First-principles data

According to PBEsol + dilute-defect thermodynamics, TaSi2 in P6222 (0.2 at.% excess Ta) (remark: the same calculation in r2SCAN missed its lab check on diffusion in compounds; a lower path may exist) has an in-plane (⟂ c) effective diffusion activation energy at 300 °C, Ta vacancy mechanism, including formation and migration terms of 9.28 eV, an apparent basal-plane diffusion activation energy at 300 °C, Si antisite–vacancy complex mechanism, formation plus migration of 14.89 eV, an effective activation energy for divacancy-mediated diffusion in the basal plane at 300 °C (formation + migration) of 7.93 eV and an in-plane (basal) effective diffusion activation energy for interstitial Ta at 300 °C, sum of formation and migration energies of 5.72 eV.